{"formula": "Ti₂InN", "case": "(112̄0) slab, thickness t ≈ 9 Å (ordered-cell indices), Ga substitution at the outermost In sites", "xc": "DFT-HSE06", "work function φ [eV]": 3.43}
{"formula": "TiRu₃Al₂(112̄0) slab", "sg": "P3̄m1", "case": "t_film = 8.5 Å", "xc": "AM05", "work function φ [eV]": 4.42}